First-principles data

DFT (r2SCAN) predicts that orthorhombic MnS$_{3}$Sn$_{2}$ (#62) has a mean Mn spin magnetic moment including the spin polarization it induces of 4.89 Bohr magnetons.

DFT (r2SCAN) gives orthorhombic F$_{7}$IPb$_{4}$ (#63) a Bader partial charge averaged over Pb sites of 1.56 e, a Bader partial charge averaged over I sites of -0.66 e and a Bader partial charge averaged over F sites of -0.80 e.

DFT (r2SCAN) gives tetragonal CdMg$_{2}$S$_{5}$Zn$_{2}$ (#119) a Pugh ratio (K/G) of 2.75, a longitudinal elastic wave velocity (v$_{l}$) of 5.37 km/s, a transverse sound velocity of 2.66 km/s, an average sound velocity of 2.98 km/s, a T$_{Debye}$ of 318 K and a minimum lattice thermal conductivity κ$_{min}$ of 0.76 W m-1 K-1.

DFT (r2SCAN) predicts that orthorhombic Fe$_{4}$Sc$_{2}$Si$_{4}$Zr (#71) has an E$_{f}$ of -0.58 eV per atom.

DFT (r2SCAN) gives Hf5ZrN5 (C2/m) a DOS at E$_{F}$ with SOC of 0.29 per eV per atom and an atomisation energy per atom including spin-orbit effects of 7.17 eV per atom.

r2SCAN+rVV10 predicts that AgTaNbS4 (P3m1) has a V$_{zz}$(Ag) of -11.0 ×10²¹ V/m², a η$_{Q}$(Ag) of 0.00, a V$_{zz}$(Ta) of -9.93 ×10²¹ V/m², a η$_{Q}$(Ta) of 0.00, an absolute value of eQV_zz/h at the tantalum nucleus of 761 MHz and a maximum tantalum nuclear quadrupole resonance (NQR) frequency of 163 MHz.

DFT (r2SCAN) gives orthorhombic Bi$_{2}$CaO$_{5}$ (#61) an electron mass parallel to the c-axis of 0.49 m0, an electron mass parallel to the a-axis of 0.52 m0 and an electron mass parallel to the b-axis of 0.99 m0.

DFT (r2SCAN) gives hexagonal GaRhTa (#187) a real part of the dielectric function at 633 nm of 11 and an imaginary dielectric function ε$_{2}$(633 nm) of 19.

r2SCAN shifted to the HSE06 gap predicts that triclinic AgCuF$_{3}$ (#2) has a refractive index extrapolated to infinite wavelength of 1.78, an ion-clamped dielectric constant of 3.18, a 589 nm refractive index of 1.85, a long-wavelength Δn of 0.048, a double refraction for 589 nm light of 0.077 and an Abbe's number of 14.

hybrid DFT (HSE06) predicts that monoclinic Ba$_{2}$O$_{6}$PuYb (#12) has a calculated band gap E$_{g}$ of 2.95 eV.

DFT (r2SCAN) gives rhombohedral Au$_{8}$BiSr$_{3}$ (#160) a Bader partial charge averaged over Sr sites of 1.42 e, a Bader partial charge averaged over Au sites of -0.52 e and a Bader partial charge averaged over Bi sites of -0.10 e.

hybrid DFT (HSE06) gives orthorhombic CsCuCmS$_{3}$ (#63) a calculated band gap E$_{g}$ of 0.00 eV.

DFT (r2SCAN) gives YScMg2Ag4 (R-3m) a volume-normalized absorption cross section of a small nanosphere in water (400–700 nm) of 33 μm²/μm³ and a volume-normalized absorption cross section of a small nanosphere in water (700–1350 nm) of 5.1 μm²/μm³.

DFT (r2SCAN) predicts that monoclinic AlAu$_{3}$Cu (#12) has a Cu 3d orbital occupancy per atom of 9.8, a Cu 3d-band center vs. E$_{F}$ (occupied states) of -2.77 eV, an Au 5d orbital occupancy per atom of 9.7, an Au 5d-band center vs. E$_{F}$ (occupied states) of -5.04 eV, an Al 3p orbital occupancy per atom of 2.5 and an Al 3p-band center vs. E$_{F}$ (occupied states) of -4.36 eV.

DFT (r2SCAN) gives cubic IrMgPtTi (#216) a Drude plasma energy ħΩ_p of 5.05 eV, a Fermi velocity v$_{F}$ (rms) of 4.88 ×10⁵ m/s and a product of resistivity and mean free path of 9.64 ×10⁻¹⁶ Ω m².

r2SCAN+U predicts that monoclinic Na$_{2}$NpO$_{6}$Sr$_{3}$ (#12) has an absolute difference between majority- and minority-spin VBM energies of 1.50 eV and a spin splitting between the conduction band edges of 0.36 eV.